Formula  Case  Method  Remark  Result
a-SiO2 with 4.1 OH/nm²  reaction O-SiHCl2* + H2O → O-SiHCl(OH)* + HCl (co-reactant's ligand exchange; following O-H* + SiHCl3 → O-SiHCl2* + HCl; the grafted Si is bonded to one O of the surface), 1.45 nm² simulation cell  transition-state theory on ωB97M-V//r2SCAN+rVV10  r2SCAN+rVV10 missed its lab check on barriers; one patch of a glass that a learned potential made  decadic logarithm of the rate per available site in 1/s, from the gas phase over the barrier, at 1 Torr and 100 °C -1.0; decadic logarithm of the rate per available site in 1/s, from the gas phase over the barrier, at 1 Torr and 200 °C -0.5; decadic logarithm of the rate per available site in 1/s, from the gas phase over the barrier, at 1 Torr and 300 °C -0.2; decadic logarithm of the rate per available site in 1/s, from the gas phase over the barrier, at 1 Torr and 400 °C 0.0; log10 of the rate coefficient in s⁻¹ for crossing the barrier out of the adsorbed state at 100 °C 3.1; log10 of the rate coefficient in s⁻¹ for crossing the barrier out of the adsorbed state at 200 °C 4.8
clean Si(001)-2×1, with one Ge atom in the nearest like top site that isn't bonded to the site  reaction SiH4(g) → SiH3* + H* (dissociative adsorption) at the two atoms of one dimer (bare Si and bare Si), 2.36 nm² cell  transition-state theory on RPBE//r2SCAN+rVV10  r2SCAN+rVV10 missed its lab check on barriers  decadic logarithm of the rate per available site in 1/s, from the gas phase over the barrier, at 1 Torr and 400 °C -0.1; decadic logarithm of the rate per available site in 1/s, from the gas phase over the barrier, at 1 Torr and 600 °C 0.7; decadic logarithm of the rate per available site in 1/s, from the gas phase over the barrier, at 1 Torr and 800 °C 1.2; decadic logarithm of the rate per available site in 1/s, from the gas phase over the barrier, at 1 Torr and 1000 °C 1.5
Si(110) surface covered with adsorbed hydrogen  reaction SnCl4(g) + H* → SnCl3* + HCl(g) (exchange with a surface group; the two bonds swap partners) at a surface Si atom, 1.25 nm² simulation cell  transition-state theory on rev-vdW-DF2//r2SCAN+rVV10  not checked against measurements  decadic logarithm of the rate per available site in 1/s, from the gas phase over the barrier, at 1 Torr and 400 °C -8.2; decadic logarithm of the rate per available site in 1/s, from the gas phase over the barrier, at 1 Torr and 600 °C -5.8; decadic logarithm of the rate per available site in 1/s, from the gas phase over the barrier, at 1 Torr and 800 °C -4.2; decadic logarithm of the rate per available site in 1/s, from the gas phase over the barrier, at 1 Torr and 1000 °C -3.1; log10 of the rate coefficient in s⁻¹ for crossing the barrier out of the adsorbed state at 400 °C 0.9; log10 of the rate coefficient in s⁻¹ for crossing the barrier out of the adsorbed state at 600 °C 3.7
clean Ge(001)-2×1, strained by −3.0% in its plane  reaction SiH3CH3(g) → SiH2CH3* + H* (dissociative adsorption) at the two atoms of one dimer (bare Ge and bare Ge), 2.41 nm² cell  transition-state theory on HSE06-D3(BJ)//r2SCAN+rVV10  r2SCAN+rVV10 missed its lab check on barriers  decadic logarithm of the rate per available site in 1/s, from the gas phase over the barrier, at 1 Torr and 300 °C 0.6; decadic logarithm of the rate per available site in 1/s, from the gas phase over the barrier, at 1 Torr and 400 °C 0.9; decadic logarithm of the rate per available site in 1/s, from the gas phase over the barrier, at 1 Torr and 500 °C 1.1; log10 of the rate coefficient in s⁻¹ for crossing the barrier out of the adsorbed state at 300 °C 6.2; log10 of the rate coefficient in s⁻¹ for crossing the barrier out of the adsorbed state at 400 °C 7.1; log10 of the rate coefficient in s⁻¹ for crossing the barrier out of the adsorbed state at 500 °C 7.8